Crystal	Case	Method	Remark	C 1s binding energy shift with respect to C bound to 3 H and one N in gas-phase TDMAZr [eV]
pristine surface of amorphous InGaZnO4	C atom (bonded to 3 H and N; one of 8 alike) of intact adsorbed Zr(NMe2)4, surface coverage 0.86 nm⁻²	PBEsol ΔSCF on r2SCAN+rVV10 geometries	not checked against measurements; one small patch, and a learned potential made the glass; partly dissociated, with a bond stretched by over 18%	0.21